First-principles data

conversion of [Pt(H₂O)₄]²⁺ to the neutral complex [Pt(SO₄)(H₂O)₃] in aqueous solution by uptake of SO₄²⁻ and loss of H₂O, ligand, in any protonation state: sulfate by DLPNO-CCSD(T)/CBS//B3LYP-D4 plus ωB97M-V/SMD solvation with no outer waters (remark: the same calculation in ωB97M-V/SMD missed its lab check; the method's mean absolute error on like measurements is 9.5 log units) => log K for binding at 25 °C 17.6